θ-Al₂O₃ (C2/m), F-for-O substitution neighboring the H interstitial (F(O)–Hᵢ) | PBE0 | binding energy (positive if they attract) (F_O(+1) + H_i(+1) → F_O–H_i(+2)) -0.47 eV | binding energy (positive if they attract) (F_O(+1) + H_i(-1) → F_O–H_i(0)) 0.95 eV | binding energy (positive if they attract) (F_O(-1) + H_i(-1) → F_O–H_i(-2)) 0.03 eV